Calculated properties

orthorhombic AlB5P6 (Amm2, no. 38), at 1.5 gigapascals | PBE+D3(BJ) | density of states within about 0.4 eV of the Fermi level 0.078 states/eV per atom
monoclinic RhCu2Al6 (P2/m, no. 10) | WC | theoretical band gap 0.0 eV